Computed values

We ran r2SCAN on FePd₅Se (P4/mmm) and found that its largest local spin moment inside an integration sphere is 3.64 μB.
We ran r2SCAN on AgGa₃Ge₂La₃ (P6̄2m) and found that its density of electronic states at εF is 0.49 per eV per atom.
When Ca₃I₃P (I4₁32) is calculated with r2SCAN+rVV10, the electron DOS mass mde is 0.99 m_0, the effective density of states for electrons at T = 300 K is 2.5e+19 cm⁻³, the energy separation to the next conduction band is 0.00 eV, the hole effective mass mp* is 11 m_0, the valence band DOS mass is 8.7 m_0 and the effective density of states in the valence band at 300 K is 6.4e+20 cm⁻³.
When Ag₃LiO₂ (Ibam) is calculated with HSE06, the calculated smallest direct band-gap energy Eg,dir is 1.84 eV and the calculated SOC-corrected band gap is 1.83 eV.